Calculations on the recoil ejection of H2O from the surface of amorphous HfO2 slab, bare before 7.5 HCl per nm² were added (1.19 nm² cell at 0 K, H2O (no covalent bonds to the surface, O 0.14 Å under the highest atom) kicked as a whole along the outward normal) with DFT-r2SCAN (remark: not checked against measurements; a learned potential made the glass) yield a frozen-geometry removal energy E_rem of neutral H2O of 0.69 eV.